First-principles data

TaYN₂O (Pmc2₁)
functional: HSE06
elastic Debye temperature: 430.7 K

LuLaO₃ (C2/m)
functional: MACE-MPA-0 (machine-learned potential)
bulk modulus: 119 GPa

L12 Mn₃Sb, (111) face, 6.5 Å film
functional: r²SCAN
work function: 4.0 eV

Cu₃Co₇ (Amm2)
functional: PBEsol
volume: 11 Å³/atom

GaFe₄Ti₅ (P4/mmm), (101) face, 8.6 Å film
functional: r²SCAN
surface energy: 2.8 J/m2

Ga₁₂K₁₁CsH₁₂ (C2/m), close pair
functional: MACE-MPA-0 (machine-learned potential)
interaction energy of the pair (negative for attraction): -0.011 eV

Ti3Ta3C4Si2 (P-3m1)
functional: r²SCAN
density of states within about 0.4 eV of the Fermi level: 0.329 states/eV per atom

MoB₃ (R3̄m), carbon incorporated on the boron sublattice (CB), 1 in 24
functional: PBEsol
substitution energy: 1.1 eV